Relaxed structures from a DFT study of these cases:
- a 2-atom W cluster on bare monoclinic WO3(001)
- a single W adatom on bare monoclinic WO3(001)
- a 3-atom W cluster on bare monoclinic WO3(001)
- a 4-atom W cluster on bare monoclinic WO3(001)
- a 5-atom W cluster on bare monoclinic WO3(001)
- a 6-atom W cluster on bare monoclinic WO3(001)

They can include metastable forms and reference structures, such as a clean host or a free molecule. Learned potentials proposed many of the starting structures, and made any amorphous part.

A slab (O96W37, net moment 0.8 μB), relaxed in PBEsol with the first 64 atoms held:
133
Lattice="10.4162 0 0 -0.0416 10.4161 0 0 0 34.3" pbc="T T F"
O 4.424 1.112 2
O 9.318 1.441 2.007
O 9.612 6.32 2
O 4.089 6.649 2.007
W 4.149 1.048 3.661
W 9.276 1.123 3.662
O 8.126 4.812 3.746
O 2.88 4.854 3.699
W 4.048 6.331 3.662
W 9.336 6.256 3.661
O 2.897 10.02 3.746
O 8.067 10.062 3.699
O 2.665 2.281 3.782
O 5.56 5.126 3.781
O 7.852 7.489 3.782
O 0.332 10.335 3.781
O 7.857 2.3 4.171
O 0.109 2.528 4.24
O 5.28 2.56 4.194
O 0.368 5.108 4.168
O 2.628 7.508 4.171
O 5.297 7.736 4.24
O 0.051 7.768 4.194
O 5.555 10.316 4.168
W 1.564 3.659 4.407
W 6.673 3.763 4.408
W 6.751 8.867 4.407
W 1.444 8.971 4.408
O 9.296 0.739 5.964
O 3.805 1.02 5.976
O 4.067 5.947 5.964
O 8.992 6.228 5.976
O 1.916 3.687 6.095
O 6.723 4.072 6.104
O 7.103 8.895 6.095
O 1.494 9.28 6.104
W 4.214 0.994 7.665
W 9.344 1.102 7.664
O 0.459 2.131 7.727
O 5.624 2.179 7.666
O 8.207 2.538 7.728
O 0.05 4.708 7.725
W 9.402 6.202 7.665
W 4.115 6.31 7.664
O 5.646 7.339 7.727
O 0.395 7.387 7.666
O 2.978 7.746 7.728
O 5.237 9.916 7.725
O 3.039 2.491 8.233
O 5.211 4.751 8.222
O 2.626 5.152 8.223
O 8.226 7.699 8.233
O -0.018 9.959 8.222
O 7.813 10.36 8.223
W 1.601 3.622 8.293
W 6.707 3.694 8.293
O 7.883 5.107 8.284
W 6.788 8.83 8.293
W 1.478 8.902 8.293
O 2.654 10.315 8.284
O 4.554 1.029 9.857
O 9.432 1.367 9.868
O 9.741 6.237 9.857
O 4.203 6.575 9.868
O 6.754 3.332 10.037
O 1.228 3.599 10.034
O 1.527 8.543 10.03
O 6.417 8.808 10.033
W 4.248 1.017 11.576
W 9.417 0.995 11.566
O 2.717 2.117 11.633
O 3.057 4.722 11.603
W 4.182 6.21 11.566
W 9.441 6.235 11.575
O 7.897 7.332 11.617
O 8.262 9.926 11.615
O 5.703 5.098 11.709
O 0.49 10.319 11.715
O 8.307 4.71 11.765
O 3.086 9.908 11.757
W 1.581 3.583 12.044
O 7.933 2.103 12.08
O 0.109 2.476 12.142
O 5.303 2.511 12.092
W 6.825 3.614 12.116
O 0.475 5.119 12.094
O 2.701 7.312 12.075
O 0.071 7.738 12.067
W 1.596 8.825 12.145
W 6.775 8.787 12.068
O 5.675 10.313 12.082
O 5.305 7.666 12.17
O 9.467 0.671 13.719
O 3.893 1.026 13.744
O 4.172 5.806 13.705
O 9.075 6.329 13.717
O 1.907 3.532 13.881
O 7.12 8.801 13.886
O 6.817 3.81 13.97
O 1.6 8.997 13.975
O 0.48 5.086 15.323
W 9.446 0.952 15.417
W 4.216 6.148 15.392
W 9.441 6.172 15.409
W 4.127 1.01 15.458
O 5.634 10.322 15.516
O 7.946 2.09 15.601
O 5.343 7.641 15.554
O 2.801 7.37 15.659
O 0.095 2.457 15.788
W 1.626 3.613 15.786
W 6.74 8.906 15.817
W 6.742 3.511 15.93
O 2.721 2.114 15.968
O 5.286 2.387 16.009
O 5.649 5.067 15.994
O 7.934 7.288 16.046
O 0.112 7.599 15.998
W 1.698 8.87 16.014
O 0.467 10.3 15.958
O 8.43 4.708 16.11
O 3.063 4.811 16.069
O 8.277 10.015 16.076
O 3.167 9.989 16.247
O 1.273 3.85 17.697
O 6.606 8.687 17.674
O 7.085 3.54 17.764
O 1.51 8.504 17.817
W 7.987 7.314 18.048
W 8.48 4.875 18.135
W 0.104 7.131 18.115
W 0.388 4.802 19.005
W 9.203 6.444 20.025

A slab (O96W37, net moment 0.7 μB), relaxed in rev-vdW-DF2 with the first 64 atoms held:
133
Lattice="10.4162 0 0 -0.0416 10.4161 0 0 0 34.3" pbc="T T F"
O 4.424 1.112 2
O 9.318 1.441 2.007
O 9.612 6.32 2
O 4.089 6.649 2.007
W 4.149 1.048 3.661
W 9.276 1.123 3.662
O 8.126 4.812 3.746
O 2.88 4.854 3.699
W 4.048 6.331 3.662
W 9.336 6.256 3.661
O 2.897 10.02 3.746
O 8.067 10.062 3.699
O 2.665 2.281 3.782
O 5.56 5.126 3.781
O 7.852 7.489 3.782
O 0.332 10.335 3.781
O 7.857 2.3 4.171
O 0.109 2.528 4.24
O 5.28 2.56 4.194
O 0.368 5.108 4.168
O 2.628 7.508 4.171
O 5.297 7.736 4.24
O 0.051 7.768 4.194
O 5.555 10.316 4.168
W 1.564 3.659 4.407
W 6.673 3.763 4.408
W 6.751 8.867 4.407
W 1.444 8.971 4.408
O 9.296 0.739 5.964
O 3.805 1.02 5.976
O 4.067 5.947 5.964
O 8.992 6.228 5.976
O 1.916 3.687 6.095
O 6.723 4.072 6.104
O 7.103 8.895 6.095
O 1.494 9.28 6.104
W 4.214 0.994 7.665
W 9.344 1.102 7.664
O 0.459 2.131 7.727
O 5.624 2.179 7.666
O 8.207 2.538 7.728
O 0.05 4.708 7.725
W 9.402 6.202 7.665
W 4.115 6.31 7.664
O 5.646 7.339 7.727
O 0.395 7.387 7.666
O 2.978 7.746 7.728
O 5.237 9.916 7.725
O 3.039 2.491 8.233
O 5.211 4.751 8.222
O 2.626 5.152 8.223
O 8.226 7.699 8.233
O -0.018 9.959 8.222
O 7.813 10.36 8.223
W 1.601 3.622 8.293
W 6.707 3.694 8.293
O 7.883 5.107 8.284
W 6.788 8.83 8.293
W 1.478 8.902 8.293
O 2.654 10.315 8.284
O 4.554 1.029 9.857
O 9.432 1.367 9.868
O 9.741 6.237 9.857
O 4.203 6.575 9.868
O 6.755 3.299 10.038
O 1.199 3.599 10.037
O 1.527 8.511 10.03
O 6.387 8.807 10.035
W 4.229 1.012 11.578
W 9.433 0.963 11.563
O 2.677 2.074 11.622
O 3.082 4.677 11.576
W 4.197 6.179 11.565
W 9.423 6.234 11.578
O 7.857 7.288 11.606
O 8.287 9.882 11.583
O 5.741 5.109 11.694
O 3.121 9.856 11.747
O 0.529 10.332 11.702
O 8.343 4.659 11.754
O 7.906 2.049 12.119
O 5.269 2.526 12.121
W 1.564 3.582 12.064
W 6.839 3.583 12.133
O 0.5 5.142 12.125
O 2.674 7.257 12.112
O 0.035 7.758 12.088
W 6.761 8.785 12.089
O 5.698 10.333 12.116
O 0.076 2.485 12.179
O 5.275 7.674 12.208
W 1.609 8.792 12.169
O 9.471 0.585 13.734
O 4.176 5.728 13.719
O 9.033 6.309 13.739
O 3.833 0.994 13.759
O 1.936 3.52 13.895
O 7.164 8.785 13.894
O 6.835 3.832 13.982
O 1.606 8.999 13.992
O 0.508 5.112 15.342
W 9.445 0.923 15.428
W 4.223 6.125 15.4
W 9.43 6.161 15.43
W 4.111 0.987 15.471
O 5.316 7.658 15.493
O 5.665 10.344 15.514
O 7.915 2.041 15.602
O 0.066 2.466 15.745
O 2.767 7.314 15.686
W 1.626 3.599 15.816
W 6.736 8.894 15.844
O 2.683 2.059 16.02
O 5.246 2.416 15.973
W 6.742 3.498 15.954
O 0.066 7.619 16.027
O 0.496 10.314 16.014
O 3.1 4.758 16.102
O 5.685 5.097 16.052
O 7.892 7.236 16.1
W 1.693 8.844 16.069
O 8.301 9.968 16.126
O 8.465 4.669 16.161
O 3.205 9.93 16.276
O 1.245 3.828 17.719
O 6.541 8.662 17.691
O 7.073 3.487 17.791
O 1.512 8.482 17.869
W 7.934 7.273 18.123
W 8.473 4.838 18.204
W 0.068 7.117 18.193
W 0.387 4.773 19.067
W 9.186 6.427 20.106

A slab (O96W38, net moment 2 μB), relaxed in r2SCAN+rVV10 with the first 64 atoms held:
134
Lattice="10.4162 0 0 -0.0416 10.4161 0 0 0 34.3" pbc="T T F"
O 4.424 1.112 2
O 9.318 1.441 2.007
O 9.612 6.32 2
O 4.089 6.649 2.007
W 4.149 1.048 3.661
W 9.276 1.123 3.662
O 8.126 4.812 3.746
O 2.88 4.854 3.699
W 4.048 6.331 3.662
W 9.336 6.256 3.661
O 2.897 10.02 3.746
O 8.067 10.062 3.699
O 2.665 2.281 3.782
O 5.56 5.126 3.781
O 7.852 7.489 3.782
O 0.332 10.335 3.781
O 7.857 2.3 4.171
O 0.109 2.528 4.24
O 5.28 2.56 4.194
O 0.368 5.108 4.168
O 2.628 7.508 4.171
O 5.297 7.736 4.24
O 0.051 7.768 4.194
O 5.555 10.316 4.168
W 1.564 3.659 4.407
W 6.673 3.763 4.408
W 6.751 8.867 4.407
W 1.444 8.971 4.408
O 9.296 0.739 5.964
O 3.805 1.02 5.976
O 4.067 5.947 5.964
O 8.992 6.228 5.976
O 1.916 3.687 6.095
O 6.723 4.072 6.104
O 7.103 8.895 6.095
O 1.494 9.28 6.104
W 4.214 0.994 7.665
W 9.344 1.102 7.664
O 0.459 2.131 7.727
O 5.624 2.179 7.666
O 8.207 2.538 7.728
O 0.05 4.708 7.725
W 9.402 6.202 7.665
W 4.115 6.31 7.664
O 5.646 7.339 7.727
O 0.395 7.387 7.666
O 2.978 7.746 7.728
O 5.237 9.916 7.725
O 3.039 2.491 8.233
O 5.211 4.751 8.222
O 2.626 5.152 8.223
O 8.226 7.699 8.233
O -0.018 9.959 8.222
O 7.813 10.36 8.223
W 1.601 3.622 8.293
W 6.707 3.694 8.293
O 7.883 5.107 8.284
W 6.788 8.83 8.293
W 1.478 8.902 8.293
O 2.654 10.315 8.284
O 4.554 1.029 9.857
O 9.432 1.367 9.868
O 9.741 6.237 9.857
O 4.203 6.575 9.868
O 6.71 3.319 10.005
O 1.236 3.613 10
O 1.501 8.481 10
O 6.42 8.848 10.005
W 4.196 1.014 11.558
W 9.452 1.009 11.568
O 2.717 2.137 11.641
O 3.055 4.72 11.618
W 4.215 6.203 11.569
W 9.369 6.207 11.56
O 7.891 7.336 11.605
O 3.077 9.903 11.649
O 0.476 10.287 11.647
O 8.288 4.663 11.682
O 8.25 9.931 11.712
O 5.713 5.069 11.806
O 7.923 2.09 12.014
O 5.277 7.694 12.022
O 0.144 2.484 12.114
O 5.3 2.504 12.148
O 0.461 5.106 12.139
O 2.685 7.3 12.06
O 0.057 7.702 12.135
W 1.575 8.781 12.076
W 6.748 8.829 12.097
O 5.638 10.333 12.129
W 1.601 3.636 12.17
W 6.826 3.553 12.214
O 9.496 0.851 13.698
O 4.224 5.998 13.718
O 8.914 6.136 13.684
O 3.787 1.074 13.81
O 1.988 3.596 13.93
O 6.857 8.623 13.88
O 1.668 9.16 13.887
O 7.015 3.583 14.074
O 0.392 7.41 15.248
W 9.427 6.178 15.336
W 9.493 1.042 15.428
O 0.272 4.839 15.369
W 4.249 6.123 15.444
O 7.731 10.412 15.418
W 4.011 0.977 15.511
O 3.105 7.657 15.577
O 5.075 9.897 15.64
O 0.434 2.198 15.674
O 5.379 4.652 15.775
O 8.183 7.594 15.841
W 1.653 8.715 15.764
W 6.605 8.817 15.818
W 1.649 3.702 15.986
O 0.004 9.939 15.991
O 5.591 1.982 16.062
W 6.729 3.447 16.065
O 8.188 4.896 16.137
O 3.048 2.453 16.171
O 2.852 5.154 16.182
O 5.549 7.224 16.178
O 2.622 10.295 16.22
O 8.231 2.11 16.424
W 7.617 0.156 17.387
O 1.234 8.186 17.578
O 1.078 3.858 17.698
W 8.078 7.792 17.824
O 6.811 3.834 17.879
W 9.746 9.664 17.86
W 8.266 5.222 18.13
O 6.501 9.114 18.107
W 10.349 7.035 18.548
W 10.377 4.748 19.036

A slab (O96W38, net moment 1.9 μB), relaxed in r2SCAN+rVV10 with the first 64 atoms held:
134
Lattice="10.4162 0 0 -0.0416 10.4161 0 0 0 34.3" pbc="T T F"
O 4.424 1.112 2
O 9.318 1.441 2.007
O 9.612 6.32 2
O 4.089 6.649 2.007
W 4.149 1.048 3.661
W 9.276 1.123 3.662
O 8.126 4.812 3.746
O 2.88 4.854 3.699
W 4.048 6.331 3.662
W 9.336 6.256 3.661
O 2.897 10.02 3.746
O 8.067 10.062 3.699
O 2.665 2.281 3.782
O 5.56 5.126 3.781
O 7.852 7.489 3.782
O 0.332 10.335 3.781
O 7.857 2.3 4.171
O 0.109 2.528 4.24
O 5.28 2.56 4.194
O 0.368 5.108 4.168
O 2.628 7.508 4.171
O 5.297 7.736 4.24
O 0.051 7.768 4.194
O 5.555 10.316 4.168
W 1.564 3.659 4.407
W 6.673 3.763 4.408
W 6.751 8.867 4.407
W 1.444 8.971 4.408
O 9.296 0.739 5.964
O 3.805 1.02 5.976
O 4.067 5.947 5.964
O 8.992 6.228 5.976
O 1.916 3.687 6.095
O 6.723 4.072 6.104
O 7.103 8.895 6.095
O 1.494 9.28 6.104
W 4.214 0.994 7.665
W 9.344 1.102 7.664
O 0.459 2.131 7.727
O 5.624 2.179 7.666
O 8.207 2.538 7.728
O 0.05 4.708 7.725
W 9.402 6.202 7.665
W 4.115 6.31 7.664
O 5.646 7.339 7.727
O 0.395 7.387 7.666
O 2.978 7.746 7.728
O 5.237 9.916 7.725
O 3.039 2.491 8.233
O 5.211 4.751 8.222
O 2.626 5.152 8.223
O 8.226 7.699 8.233
O -0.018 9.959 8.222
O 7.813 10.36 8.223
W 1.601 3.622 8.293
W 6.707 3.694 8.293
O 7.883 5.107 8.284
W 6.788 8.83 8.293
W 1.478 8.902 8.293
O 2.654 10.315 8.284
O 4.554 1.029 9.857
O 9.432 1.367 9.868
O 9.741 6.237 9.857
O 4.203 6.575 9.868
O 6.727 3.339 10.004
O 1.23 3.614 10
O 1.521 8.517 9.999
O 6.395 8.843 9.997
W 4.212 1.038 11.563
W 9.45 0.999 11.568
O 2.711 2.142 11.618
O 3.071 4.726 11.602
W 4.209 6.212 11.562
W 9.381 6.251 11.569
O 7.876 7.344 11.581
O 3.086 9.918 11.736
O 8.253 9.934 11.66
O 0.49 10.3 11.706
O 8.286 4.69 11.753
O 5.71 5.101 11.849
O 7.92 2.108 12.033
O 5.257 7.713 12.035
O 0.138 2.495 12.117
O 5.3 2.535 12.101
W 1.593 3.638 12.136
O 0.484 5.116 12.116
O 2.687 7.304 12.072
O 0.061 7.728 12.076
W 6.74 8.835 12.078
O 5.659 10.36 12.097
W 1.599 8.802 12.175
W 6.839 3.576 12.251
O 9.464 0.832 13.679
O 9.04 6.264 13.669
O 3.887 1.124 13.788
O 4.187 6.048 13.779
O 6.869 8.678 13.849
O 2.02 3.594 13.897
O 1.629 9.018 13.972
O 6.94 3.597 14.093
O 0.182 4.698 15.252
O 7.704 0.092 15.411
W 9.475 1.039 15.411
W 9.404 6.082 15.374
W 4.045 0.986 15.5
W 4.25 6.12 15.491
O 0.494 2.113 15.631
O 0.487 7.254 15.635
O 8.21 7.64 15.718
O 5.051 9.889 15.682
W 6.644 8.842 15.804
W 1.654 3.661 15.899
O 5.299 4.623 15.88
O 3.176 7.716 15.882
O -0.02 9.903 15.947
W 1.698 8.712 15.992
O 5.626 1.953 16.149
O 3.118 2.517 16.137
O 8.06 4.942 16.095
O 2.753 5.197 16.12
O 5.618 7.213 16.097
O 2.595 10.413 16.126
W 6.716 3.451 16.154
O 8.281 2.211 16.367
W 7.611 0.22 17.388
O 1.059 3.852 17.612
W 8.138 7.813 17.67
W 0.163 7.16 17.75
W 9.784 9.789 17.832
O 6.861 3.838 17.927
O 1.362 8.871 17.921
W 8.336 5.302 18.109
O 6.561 9.146 18.076
W 0.141 5.032 18.837

A slab (O96W38, net moment 0.1 μB), relaxed in r2SCAN+rVV10 with the first 64 atoms held:
134
Lattice="10.4162 0 0 -0.0416 10.4161 0 0 0 34.3" pbc="T T F"
O 4.424 1.112 2
O 9.318 1.441 2.007
O 9.612 6.32 2
O 4.089 6.649 2.007
W 4.149 1.048 3.661
W 9.276 1.123 3.662
O 8.126 4.812 3.746
O 2.88 4.854 3.699
W 4.048 6.331 3.662
W 9.336 6.256 3.661
O 2.897 10.02 3.746
O 8.067 10.062 3.699
O 2.665 2.281 3.782
O 5.56 5.126 3.781
O 7.852 7.489 3.782
O 0.332 10.335 3.781
O 7.857 2.3 4.171
O 0.109 2.528 4.24
O 5.28 2.56 4.194
O 0.368 5.108 4.168
O 2.628 7.508 4.171
O 5.297 7.736 4.24
O 0.051 7.768 4.194
O 5.555 10.316 4.168
W 1.564 3.659 4.407
W 6.673 3.763 4.408
W 6.751 8.867 4.407
W 1.444 8.971 4.408
O 9.296 0.739 5.964
O 3.805 1.02 5.976
O 4.067 5.947 5.964
O 8.992 6.228 5.976
O 1.916 3.687 6.095
O 6.723 4.072 6.104
O 7.103 8.895 6.095
O 1.494 9.28 6.104
W 4.214 0.994 7.665
W 9.344 1.102 7.664
O 0.459 2.131 7.727
O 5.624 2.179 7.666
O 8.207 2.538 7.728
O 0.05 4.708 7.725
W 9.402 6.202 7.665
W 4.115 6.31 7.664
O 5.646 7.339 7.727
O 0.395 7.387 7.666
O 2.978 7.746 7.728
O 5.237 9.916 7.725
O 3.039 2.491 8.233
O 5.211 4.751 8.222
O 2.626 5.152 8.223
O 8.226 7.699 8.233
O -0.018 9.959 8.222
O 7.813 10.36 8.223
W 1.601 3.622 8.293
W 6.707 3.694 8.293
O 7.883 5.107 8.284
W 6.788 8.83 8.293
W 1.478 8.902 8.293
O 2.654 10.315 8.284
O 4.554 1.029 9.857
O 9.432 1.367 9.868
O 9.741 6.237 9.857
O 4.203 6.575 9.868
O 6.751 3.259 9.99
O 1.216 3.572 9.997
O 1.528 8.465 9.986
O 6.392 8.795 9.996
W 4.222 1.023 11.558
W 9.457 0.952 11.558
O 3.019 4.724 11.556
O 8.292 4.696 11.634
O 5.691 5.051 11.632
W 4.205 6.158 11.552
W 9.405 6.24 11.562
O 7.915 7.367 11.592
O 3.088 9.887 11.622
O 8.217 9.938 11.584
O 0.493 10.262 11.602
O 2.731 2.123 11.689
O 7.975 2.105 12.139
O 5.324 2.47 12.082
W 6.856 3.574 12.122
O 0.448 5.078 12.11
O 0.108 7.699 12.127
W 1.637 8.802 12.15
O 5.657 10.277 12.101
O 0.152 2.409 12.201
W 1.574 3.608 12.187
O 2.737 7.311 12.152
O 5.333 7.613 12.186
W 6.762 8.797 12.154
O 8.933 6.195 13.639
O 9.508 0.412 13.689
O 3.934 0.905 13.748
O 4.183 5.643 13.72
O 1.94 3.674 13.928
O 6.782 3.869 13.906
O 7.095 8.766 13.931
O 1.7 9.214 13.91
O 0.051 7.865 15.222
W 9.29 0.867 15.349
O 7.933 2.048 15.289
W 9.501 6.291 15.278
O 0.564 5.247 15.407
W 4.182 6.064 15.385
W 4.117 0.978 15.452
O 0.187 2.32 15.451
O 2.745 7.327 15.482
O 5.315 7.546 15.568
O 5.299 2.367 15.836
O 8.481 4.669 15.794
O 5.534 10.223 15.768
W 6.796 3.551 15.873
W 1.615 8.736 15.91
O 2.714 2.077 15.95
W 1.61 3.693 16.015
O 5.626 4.992 16.048
W 6.655 8.802 15.957
O 7.99 7.264 16.057
O 8.194 9.965 16.078
O 3.021 9.946 16.234
O 3.083 4.87 16.312
O 0.413 10.356 16.27
W 0.806 1.679 17.282
O 1.232 8.019 17.562
O 7.441 2.966 17.662
O 6.601 8.542 17.738
W 8.501 4.754 17.758
W 8.151 7.13 18.024
O 2.031 3.107 18.056
W 0.437 4.15 18.502
W 0.013 6.726 18.475
W 9.235 2.309 18.597

A slab (O96W38, net moment 1.9 μB), relaxed in r2SCAN+rVV10 with the first 64 atoms held:
134
Lattice="10.4162 0 0 -0.0416 10.4161 0 0 0 34.3" pbc="T T F"
O 4.424 1.112 2
O 9.318 1.441 2.007
O 9.612 6.32 2
O 4.089 6.649 2.007
W 4.149 1.048 3.661
W 9.276 1.123 3.662
O 8.126 4.812 3.746
O 2.88 4.854 3.699
W 4.048 6.331 3.662
W 9.336 6.256 3.661
O 2.897 10.02 3.746
O 8.067 10.062 3.699
O 2.665 2.281 3.782
O 5.56 5.126 3.781
O 7.852 7.489 3.782
O 0.332 10.335 3.781
O 7.857 2.3 4.171
O 0.109 2.528 4.24
O 5.28 2.56 4.194
O 0.368 5.108 4.168
O 2.628 7.508 4.171
O 5.297 7.736 4.24
O 0.051 7.768 4.194
O 5.555 10.316 4.168
W 1.564 3.659 4.407
W 6.673 3.763 4.408
W 6.751 8.867 4.407
W 1.444 8.971 4.408
O 9.296 0.739 5.964
O 3.805 1.02 5.976
O 4.067 5.947 5.964
O 8.992 6.228 5.976
O 1.916 3.687 6.095
O 6.723 4.072 6.104
O 7.103 8.895 6.095
O 1.494 9.28 6.104
W 4.214 0.994 7.665
W 9.344 1.102 7.664
O 0.459 2.131 7.727
O 5.624 2.179 7.666
O 8.207 2.538 7.728
O 0.05 4.708 7.725
W 9.402 6.202 7.665
W 4.115 6.31 7.664
O 5.646 7.339 7.727
O 0.395 7.387 7.666
O 2.978 7.746 7.728
O 5.237 9.916 7.725
O 3.039 2.491 8.233
O 5.211 4.751 8.222
O 2.626 5.152 8.223
O 8.226 7.699 8.233
O -0.018 9.959 8.222
O 7.813 10.36 8.223
W 1.601 3.622 8.293
W 6.707 3.694 8.293
O 7.883 5.107 8.284
W 6.788 8.83 8.293
W 1.478 8.902 8.293
O 2.654 10.315 8.284
O 4.554 1.029 9.857
O 9.432 1.367 9.868
O 9.741 6.237 9.857
O 4.203 6.575 9.868
O 6.728 3.276 9.987
O 1.224 3.584 10.001
O 1.505 8.49 9.992
O 6.397 8.778 9.995
O 8.217 9.925 11.534
W 4.215 1.002 11.557
W 9.422 0.98 11.569
O 2.729 2.129 11.647
O 3.048 4.731 11.584
O 8.297 4.686 11.629
W 4.209 6.198 11.559
W 9.4 6.206 11.556
O 5.693 5.077 11.664
O 7.916 7.331 11.661
O 3.064 9.89 11.654
O 0.466 10.268 11.706
O 7.947 2.114 12.092
O 5.307 2.48 12.116
O 0.472 5.08 12.11
O 2.719 7.311 12.106
O 0.085 7.682 12.119
O 5.658 10.291 12.097
O 0.152 2.433 12.194
W 1.596 3.603 12.157
W 6.82 3.591 12.159
O 5.325 7.646 12.181
W 1.594 8.789 12.177
W 6.782 8.816 12.153
O 9.296 0.536 13.662
O 3.858 0.899 13.721
O 9.04 6.107 13.729
O 4.194 5.796 13.779
O 2.001 3.632 13.908
O 6.843 3.924 13.91
O 7.118 8.827 13.914
O 1.65 9.027 13.964
W 9.618 0.902 15.341
O 0.632 2.026 15.334
W 4.212 0.937 15.399
W 9.398 6.135 15.403
O 5.706 2.096 15.483
W 4.313 6.05 15.469
O 8.412 2.41 15.614
O 0.514 7.245 15.572
O 5.739 7.273 15.621
O 0.198 4.691 15.655
O 5.345 9.927 15.776
W 6.876 3.515 15.985
W 1.686 3.558 15.956
O 3.184 7.516 15.962
O 8.378 7.609 16
W 1.728 8.637 16.006
W 6.839 8.755 15.975
O 2.809 10.181 16.041
O 7.928 10.37 15.982
O 3.173 2.345 16.065
O 2.836 4.996 16.106
O 8.069 5.002 16.121
O 0.119 9.891 16.089
O 5.409 4.72 16.161
W 8.169 1.426 17.644
O 1.239 3.26 17.706
O 6.893 3.049 17.753
O 1.4 8.632 17.791
O 6.749 8.749 17.807
W 10.362 9.965 18.291
W 10.387 2.02 18.592
W 7.996 9.705 19.014
W 8.092 1.343 20.192
W 10.242 0.5 20.54

A slab (O96W38, net moment 1.8 μB), relaxed in r2SCAN+rVV10 with the first 64 atoms held:
134
Lattice="10.4162 0 0 -0.0416 10.4161 0 0 0 34.3" pbc="T T F"
O 4.424 1.112 2
O 9.318 1.441 2.007
O 9.612 6.32 2
O 4.089 6.649 2.007
W 4.149 1.048 3.661
W 9.276 1.123 3.662
O 8.126 4.812 3.746
O 2.88 4.854 3.699
W 4.048 6.331 3.662
W 9.336 6.256 3.661
O 2.897 10.02 3.746
O 8.067 10.062 3.699
O 2.665 2.281 3.782
O 5.56 5.126 3.781
O 7.852 7.489 3.782
O 0.332 10.335 3.781
O 7.857 2.3 4.171
O 0.109 2.528 4.24
O 5.28 2.56 4.194
O 0.368 5.108 4.168
O 2.628 7.508 4.171
O 5.297 7.736 4.24
O 0.051 7.768 4.194
O 5.555 10.316 4.168
W 1.564 3.659 4.407
W 6.673 3.763 4.408
W 6.751 8.867 4.407
W 1.444 8.971 4.408
O 9.296 0.739 5.964
O 3.805 1.02 5.976
O 4.067 5.947 5.964
O 8.992 6.228 5.976
O 1.916 3.687 6.095
O 6.723 4.072 6.104
O 7.103 8.895 6.095
O 1.494 9.28 6.104
W 4.214 0.994 7.665
W 9.344 1.102 7.664
O 0.459 2.131 7.727
O 5.624 2.179 7.666
O 8.207 2.538 7.728
O 0.05 4.708 7.725
W 9.402 6.202 7.665
W 4.115 6.31 7.664
O 5.646 7.339 7.727
O 0.395 7.387 7.666
O 2.978 7.746 7.728
O 5.237 9.916 7.725
O 3.039 2.491 8.233
O 5.211 4.751 8.222
O 2.626 5.152 8.223
O 8.226 7.699 8.233
O -0.018 9.959 8.222
O 7.813 10.36 8.223
W 1.601 3.622 8.293
W 6.707 3.694 8.293
O 7.883 5.107 8.284
W 6.788 8.83 8.293
W 1.478 8.902 8.293
O 2.654 10.315 8.284
O 4.554 1.029 9.857
O 9.432 1.367 9.868
O 9.741 6.237 9.857
O 4.203 6.575 9.868
O 6.755 3.311 10
O 1.185 3.6 10.002
O 1.526 8.558 10.004
O 6.434 8.799 10.008
O 2.69 2.1 11.538
W 4.236 1.032 11.559
W 9.393 1.008 11.562
O 3.038 4.722 11.571
W 4.173 6.221 11.585
W 9.448 6.236 11.572
O 8.243 9.921 11.573
O 5.708 5.101 11.683
O 8.32 4.711 11.766
O 7.928 7.332 11.753
O 3.071 9.93 11.818
O 0.456 10.325 11.776
O 7.896 2.103 12.024
O 5.271 2.534 12.048
W 1.592 3.568 12.047
O 0.079 7.735 12.005
W 6.811 3.628 12.115
O 0.488 5.099 12.135
O 2.687 7.343 12.07
O 5.325 7.706 12.137
O 5.67 10.342 12.115
O 0.084 2.468 12.153
W 1.579 8.836 12.212
W 6.777 8.827 12.161
O 4.189 5.932 13.633
O 9.217 0.697 13.774
O 3.842 1.2 13.767
O 2.002 3.371 13.82
O 6.833 3.754 13.923
O 9.35 6.382 13.875
O 7.104 8.92 13.939
O 1.464 8.951 14.01
O 2.352 5.33 15.383
W 4.152 6.267 15.375
O 5.675 7.338 15.383
W 9.297 0.91 15.473
W 4.098 1.05 15.453
W 1.374 3.638 15.64
W 9.296 6.296 15.586
O 5.187 9.989 15.576
O 3.049 7.787 15.732
O 0.385 2.041 15.754
O 8.281 2.475 15.838
O 5.15 4.635 15.752
O 5.621 2.09 15.854
W 6.792 3.572 15.917
O 7.845 5.199 15.901
W 6.683 8.863 15.944
O 10.302 4.653 15.958
O 10.358 9.892 15.976
O 8.287 7.758 16.081
W 1.511 8.891 16.091
O 2.631 10.412 16.057
O 7.801 10.367 16.202
O 3.058 2.563 16.261
O 0.537 7.087 16.338
W 2.26 5.937 17.357
O 6.144 8.542 17.673
O 6.601 3.812 17.752
W 4.892 4.852 17.837
O 1.592 8.883 17.918
W 2.668 3.595 17.988
W 4.728 7.242 18.267
W 2.605 7.713 19.164
W 3.377 5.393 19.811
O 2.471 3.682 19.878
